BLYP run on tetragonal SnRhTa4 [I422, no. 97] finished: mean density of states in a window of roughly ±0.4 eV centred on EF = 0.881 states/eV per atom
HLE16 run on monoclinic Pt2MnSe6 [C2/m, no. 12] finished: calculated Eg = 0.0 eV
PET-OMAD-S (machine-learned potential) run on tetragonal SnHf2 [I4/mmm, no. 139] finished: second-order elastic constant C11 = 126.0 GPa, second-order elastic constant C12 = 140.2 GPa, second-order elastic constant C13 = 78.05 GPa, second-order elastic constant C33 = 176.5 GPa, second-order elastic constant C44 = 88.39 GPa
HSE06 run on cubic ordered LuSe0.75S0.25 [Pm-3m, no. 221], V_Lu[0] defect (next to 2 S and 4 Se), 32-atom simulation cell finished: mean density of states in a window of roughly ±0.4 eV centred on EF = 0.370 states/eV per atom
HISS run on tetragonal Ga4ZnAu3La2 [P-4m2, no. 115], V_Ga[0] defect (site 3 of 3), 30-atom simulation cell finished: mean density of states in a window of roughly ±0.4 eV centred on EF = 0.396 states/eV per atom
HSE06 run on GaAg6Au5, (001) surface slab, thickness ≈ 12 Å, indexed as {110} in the underlying tetragonal cell, In substituted for the outermost Ag (remark: doubtful) finished: mean density of states in a window of roughly ±0.2 eV centred on EF = 0.314 states/eV per atom
PBEsol run on tetragonal Al2Co5Ti3 (110) surface [P4/mmm, no. 123], thickness t = 6.2 Å finished: total magnetic moment per atom = 0.0 μB per atom
r²SCAN+SOC run on rhombohedral AlZnSrBa [R3m, no. 160], La_Sr defect, substitution level 1/7 finished: mean density of states in a window of roughly ±0.4 eV centred on EF = 0.909 states/eV per atom
PBEsol run on trigonal CdYCsBr6 (11-20) surface [P312, no. 149], thickness t = 3.6 Å finished: surface energy = 0.1 J/m²
PBEsol run on orthorhombic ordered TiNb0.5Ta0.5Co2Si2 [Pmm2, no. 25] finished: E_form = -0.5 eV/atom
r2SCAN run on trigonal Sn2Li6SiF18 [P3, no. 143] finished: E_form = -3.1 eV/atom
PBEsol run on UPt2Sn [P63/mmc], (11-20) surface, 4.1 Å film finished: calculated Eg = 0.0 eV [experiment: bulk UPt2Sn (ZrPt2Al type, P63/mmc): band gap 0 eV (a metal, no gap)]